First-principles data

[DFT (r2SCAN)] Sr2Y2CP2 [P-6m2], -1.5% uniaxial strain along [1-100]: mean density of states in a window of roughly ±0.2 eV centred on E_F = 0.133 states/eV per atom